{"formula": "HMnCl3", "sg": "No. 2", "xc": "HISS", "remark": "not the ground state", "calculated largest energy gap near the Fermi level [eV]": 5.510, "calculated E_LUMO − E_HOMO [eV]": 5.510, "largest on-site spin moment [μ_B]": 4.612}
{"formula": "PtNb2Se6", "sg": "No. 12", "case": "Vac_Se (q = 0) (site 3 of 3), pure-element reservoirs, 27-atom supercell", "xc": "HSE06+D3(BJ)", "remark": "doubtful: it includes the strain energy of another functional's geometry", "formation enthalpy [eV]": 2.42}
{"formula": "InGeS3", "sg": "P-31m", "case": "sheet, 2 layers", "xc": "HSE06+D3", "conduction band minimum below the vacuum level [eV]": 4.33}
{"formula": "Zr3C2S", "sg": "No. 194", "case": "N_C, site fraction 1/16", "xc": "r2SCAN+SOC", "substitution energy E_sub [eV]": -1.31}
{"formula": "Sn2OF5", "sg": "No. 12", "case": "N_O, site fraction 1/4", "xc": "RS-DDH", "net magnetic moment of the simulation cell (spin only) [μ_B]": 1}
{"formula": "Ga5AlN4P2", "sg": "R3", "case": "Fe substituting for Ga (next to 4 N), 1 in 10", "xc": "r²SCAN", "net magnetic moment of the simulation cell (spin only) [μ_B]": 5, "largest on-site spin moment [μ_B]": 3.874}
{"formula": "Zr2O", "sg": "No. 162", "case": "O_i (q = 0), 27-atom supercell", "xc": "PBEsol", "density of states N(E) averaged over approximately E_F ± 0.4 eV [states/eV per atom]": 0.437}
{"formula": "HfCuGeSi", "sg": "P4/nmm", "case": "neutral Hf interstitial, 32-atom cell", "xc": "r²SCAN", "displacement d_max of the most displaced host atom [Å]": 0.557}
{"formula": "Sc2HfGe2 (100) surface", "sg": "No. 127", "case": "t_film = 10.7 Å", "xc": "r²SCAN", "γ_surf [J m-2]": 1.94}
{"formula": "Hf2SnGeO8", "sg": "No. 35", "case": "Ge_Sn (q = 0), pure-element reservoirs, 48-atom supercell", "xc": "HSE06", "formation enthalpy [eV]": 0.46}
{"formula": "tetragonal LaNbO4 (101) surface", "case": "t_film = 4.9 Å", "xc": "HSE06", "average nearest-neighbor distance [Å]": 1.907, "film thickness t from the outermost nuclear positions [Å]": 4.446, "shortest interatomic distance d_min [Å]": 1.808}
{"formula": "Ga4AlN5", "sg": "Imm2", "case": "As substituting for N (next to 4 Ga), 1 in 25", "xc": "r2SCAN+D3(BJ)-ATM", "remark": "doubtful: it includes the strain energy of another functional's geometry", "substitution energy E_sub [eV]": 3.26}
{"formula": "Cu3Au-type PdCu3", "case": "Re_Pd, site fraction 1/8", "xc": "PBEsol", "density of states N(E) averaged over approximately E_F ± 0.4 eV [states/eV per atom]": 0.509}
{"formula": "Ta7Mo", "sg": "No. 123", "case": "W_Mo, site fraction 1/4", "xc": "BEEF-vdW", "density of states N(E) averaged over approximately E_F ± 0.4 eV [states/eV per atom]": 1.208}
{"formula": "Co5Al6", "sg": "No. 71", "xc": "LDA", "calculated energy band gap [eV]": 0.00}
{"formula": "HfSn2GeO8", "sg": "No. 65", "xc": "vdW-DF3-opt2", "electron band mass [m₀]": 0.27}
{"formula": "Mo3S4", "sg": "R-3", "case": "I substituting for S (4-fold site), 1 in 16", "xc": "r²SCAN", "unit-cell parameter a [Å]": 9.358, "unit cell dimension c [Å]": 11.03, "average distance from the impurity site to the 4 nearest atoms [Å]": 2.824, "volumetric strain based on volume per atom [%]": 3.773}
{"formula": "BaScAuSe3", "sg": "P21/m", "case": "(010) surface, 8.1 Å film", "xc": "TASK", "IP [eV]": 4.90}
{"formula": "CrMoF6", "sg": "No. 148", "xc": "r2SCANh", "calculated largest energy gap near the Fermi level [eV]": 2.580, "calculated E_LUMO − E_HOMO [eV]": 2.580, "largest on-site spin moment [μ_B]": 2.938}
{"formula": "Pt3Al", "sg": "No. 221", "case": "Sn_Al, site fraction 1/8", "xc": "HSE12", "density of states N(E) averaged over approximately E_F ± 0.4 eV [states/eV per atom]": 0.438}
{"formula": "Sr2Pt3AuSi4", "sg": "No. 115", "case": "Ga_Au, site fraction 1/4", "xc": "HSE06", "density of states N(E) averaged over approximately E_F ± 0.4 eV [states/eV per atom]": 0.328}
{"formula": "Ru2NiCuAl4", "sg": "No. 107", "xc": "r2SCAN+rVV10", "density of states N(E) averaged over approximately E_F ± 0.2 eV [states/eV per atom]": 0.334}
{"formula": "CsBr3", "sg": "R-3m", "case": "(11-20) surface, 6.4 Å film", "xc": "HISS+SOC", "calculated energy band gap [eV]": 3.71}
{"formula": "ullmannite-type IrSbSe (001) surface", "case": "t_film = 9.3 Å", "xc": "r²SCAN", "γ_surf [J m-2]": 1.18}